We ran HSE06 on a Ge vacancy near the interface of SiO2 on relaxed Si0.25Ge0.75(001) (3.3 Å into the Si0.25Ge0.75 from interface 2, at a site bonded to 3 Ge + 1 Si) (remark: one site in one model; shallow levels aren't counted; the defect moves or rebonds away from this site; a nearby site is lower; a lower state of another sort isn't counted; its rebonding leaves an atom further out short of a bond) and found that its stable charge with the Fermi level at the VBM of Si0.25Ge0.75 is 0.00 e and its stable charge with the Fermi level at the CBM of Si0.25Ge0.75 is -4 e.